| Crystal | Space group | System | Functional | Remark | Result |
|---|---|---|---|---|---|
| zinc indium gallium oxide Zn₄InGaO₇ | P6₃/mmc | -1.2% biaxial strain in the (0001) plane | DFT-PBEsol | doubtful | mean electronic relative permittivity 4.772; long-wavelength refractive index (mean over directions) 2.184 |
| Li₂SnGeS₄ | I4̄2m | - | DFT-r2SCAN | - | formation energy -0.88 eV/atom |
| intermetallic BaEu₄Li | P4/mmm | - | DFT-PBEsol | - | transverse speed of sound in a polycrystal 1.347 km/s; elastic Debye temperature 131.7 K |
| CuCl3 | C2/m | - | MACE-MPA-0+D3(BJ) (machine-learned potential) | - | volume 22.1 Å³/atom |